Calculated properties

Si-O bond-breaking step in wet etching of SiO$_{2}$ (modeled by the SiF$_{3}$-OSi(OH)$_{3}$ cluster) by liquid water, 6 further explicit waters, in pure water, associative path; LC-ωPBE-D3(BJ)/SMD//B3LYP-D4 (remark: this method missed its lab check; in ωB97M-V/SMD it lies below a neighboring minimum, so is no barrier from that side); free energy of the hydrogen-transfer transition state TS2 with respect to the isolated reactants at 25 °C: -11.5 kJ/mol
acetic acid-assisted hydrolysis of the Si-N bond of Si(NH$_{2}$)$_{3}$-N(SiH$_{3}$)$_{2}$ (a cluster model of silicon nitride) in aqueous solution, 3 further explicit waters, etchant at 1 mol/L, associative path; r²SCAN-D4/SMD//B3LYP-D4 (remark: this method missed its lab check; in ωB97M-V/SMD it lies below a neighboring minimum, so is no barrier from that side); free energy of the hydrogen-transfer transition state TS2 with respect to the isolated reactants at 25 °C: -16.7 kJ/mol